DFT results

With RPBE//rev-vdW-DF2, we obtain for *CH2CH(CH)O + *O → *CHCH(CH)O + *OH on Ir(211) a reaction barrier referenced to the separately adsorbed reactants of 1.68 eV.

With r2SCAN+rVV10//rev-vdW-DF2, we obtain for the reaction Ti(N(CH3)2)2(C2H5)Cl* + H* → Ti(N(CH3)2)2Cl* + C2H6* on Al-terminated Al3Ti(110) (remark: the same calculation in rev-vdW-DF2 missed its lab check) a reaction barrier referenced to the separately adsorbed reactants of 0.63 eV.

Calculations on the reaction Me-amd* + N2H4* → HMe-amd* + NH2NH* on Ru(10-11) (HMe-amd: N,N'-dimethylacetamidine, Me-amd: N,N'-dimethylacetamidinate) with r2SCAN+rVV10//rev-vdW-DF2 (remark: the same calculation in rev-vdW-DF2 missed its lab check) yield a reaction barrier referenced to the separately adsorbed reactants of 0.74 eV.

Calculations on the reaction cyclo[CCHCH(O)CHCH]* + O* → cyclo[CCCH(O)CHCH]* + OH* on Mo(321) with r2SCAN+rVV10//rev-vdW-DF2 (remark: the same calculation in rev-vdW-DF2 missed its lab check) yield a reaction barrier referenced to the separately adsorbed reactants of 1.66 eV.

Calculations on the reaction NH2* + O* → NH* + OH* on Si-terminated tetragonal MoSi2(112) with rev-vdW-DF2 (remark: this method missed its lab check; a much lower path may exist) yield a reaction barrier referenced to the separately adsorbed reactants of 1.10 eV.

With rev-vdW-DF2, we obtain for the reaction Ru(Me-amd)2(CO)2* + H* → Ru(Me-amd)(CO)2* + HMe-amd* on Ru/Si-terminated CsCl-type RuSi(110) (HMe-amd: N,N'-dimethylacetamidine, Me-amd: N,N'-dimethylacetamidinate) (remark: this method missed its lab check; the saddle is only one stage's, and another may be higher; DFT didn't follow the whole path) a reaction barrier referenced to the separately adsorbed reactants of 0.40 eV.

Calculations on the reaction Ti(CH3)CpCl2* + H* → TiCpCl2* + CH4* on Al-terminated γ-TiAl(110) with optB88-vdW//rev-vdW-DF2 (remark: the same calculation in rev-vdW-DF2 missed its lab check; the barrier may be far too high, as the path may not begin at the reactant's lowest pose) yield a reaction barrier referenced to the separately adsorbed reactants of 1.44 eV.

With RPBE//rev-vdW-DF2, we obtain for the Langmuir-Hinshelwood step hfac* + H2O* → Hhfac* + OH* on Rh(211) (Hhfac: hexafluoroacetylacetone (enol), hfac: hexafluoroacetylacetonate) a reaction barrier referenced to the separately adsorbed reactants of 0.51 eV.